Calculated properties

HISS predicts that a near-interface O vacancy with 2 N substituting for 2 adjacent O in model 2 of a-SiO₂ on a-InGaZnO₄ (in the amorphous InGaZnO₄, 0.5 Å away from interface 2) (remark: one site in one model; shallow levels aren't counted; the defect moves or rebonds away from this site; includes a wider rearrangement of the stack) has a stable charge state at the VBM of amorphous InGaZnO₄ of 4 e and a charge state of lowest formation energy at the conduction band minimum of amorphous InGaZnO₄ of 0.00 e.

optB88-vdW//r2SCAN+rVV10 gives the reaction O-H* + Mo(MeCp)(CO)2(NO) → O-Mo(CO)2(NO)* + MeCpH (Mo(MeCp)(CO)2(NO) = dicarbonyl(methylcyclopentadienyl)(nitrosyl)molybdenum) on amorphous SiO2 with 4.1 OH per nm² (1.45 nm² cell) (remark: r2SCAN+rVV10 missed its lab check on barriers; one patch of a glass that a learned potential made; the slab has a lower form) an activation energy from the adsorbed state of 1.83 eV and an E_TS relative to the separated reactants of 0.43 eV.